First-principles data

At the DFT-LDA level, C₂₈H₂₂O₂S₄ in #14 (P = 1.5 GPa) shows a mean electron effective mass of 1.93 electron masses.
At the r2SCAN meta-GGA level, B₆NP₅ in #25 (ε_biax = +1.5% in the (001) plane) shows a mean electron effective mass of 0.36 electron masses.
According to GGA-PBEsol, rhombohedral BiAlO₃ (-2.4% strain applied along the [112̄0] axis) has a mean electron effective mass of 0.37 electron masses.
At the TASK level, Rb₃CoH₆ in #225 (ε_biax = +1.2% in the (111) plane) shows a mean electron effective mass of 0.85 electron masses.
According to GGA-PBEsol, CaLa₂O₄ in #227 has a mean electron effective mass of 0.89 electron masses.
According to PBEsol+D3, LaFCl₂ in #160 (remark: doubtful: it relaxed to a cell whose proportions differ from the given one's by over 8%) has a mean electron effective mass of 8.12 electron masses.
At the r2SCAN+rVV10 level, HfPt₂Se₅Te in #8 (remark: doubtful) shows a mean electron effective mass of 1.08 electron masses.
According to DFT-LDA, CsRbCdFeH₆ in #156 has a mean electron effective mass of 1.49 electron masses.
According to r2SCAN meta-GGA, Mg₂Pb₃Se₃S₂ in #44 (+0.75% strain applied along the [100] axis) has a mean electron effective mass of 0.29 electron masses.
According to r2SCAN+D3(BJ), CAl₄I₆O in #160 has a mean electron effective mass of 0.66 electron masses.
According to r2SCAN meta-GGA, K2PdHg2Cl8 in C2/m (remark: doubtful) has a mean electron effective mass of 1.68 electron masses.
According to WC, a freestanding sheet of MgCl₂ (strained -0.5% along both in-plane axes) (remark: doubtful: the differences between the cells may be largely numerical noise or rounding) has a mean electron effective mass of 0.38 electron masses.
At the GGA-PBEsol level, Na₂AgTlF₆ in #146 (P = 5 GPa) shows a mean electron effective mass of 0.56 electron masses.
According to r2SCAN meta-GGA, MgHgZnS₃ in #44 has a mean electron effective mass of 0.19 electron masses.
At the r2SCAN meta-GGA level, ZrMo₂S₈ in #164 shows a mean electron effective mass of 0.71 electron masses.
At the HSE06 hybrid DFT level, GaSbSe in #8 (remark: doubtful) shows a mean electron effective mass of 0.54 electron masses.
According to SCAN, Mg₂TiO₄ in #164 (constrained to the Mg₂SiO₄ lattice) has a mean electron effective mass of 0.85 electron masses.
According to DFT-LDA, zinc-blende CdS has a mean electron effective mass of 0.10 electron masses. As measured, CdS (phase not stated) has an electron mass of 0.21 m_e (weighted average over directions).
According to rVV10, C10Br8N2 in P21/c (at 3 GPa) has a mean electron effective mass of 1.48 electron masses.
According to GGA-PBEsol, BaSrTiSe₄ in #11 has a mean electron effective mass of 1.02 electron masses.
According to GGA-PBEsol, MgP2 in Cmce has a mean electron effective mass of 0.16 electron masses.
At the r2SCAN+D3(BJ) level, delafossite AgScO₂ in #166 shows a mean electron effective mass of 0.60 electron masses.
At the r2SCAN meta-GGA level, Pb2SnTiO6 in Fm-3m (+2.25% biaxial strain in the (001) plane) shows a mean electron effective mass of 0.28 electron masses.
According to DFT-LDA, CsCl-type BaO in #221 has a mean electron effective mass of 0.43 electron masses. Measurements on BaO (phase not stated) find an electron mass of 0.86 m_e (500 to 700 K, polaron, Hall mobility).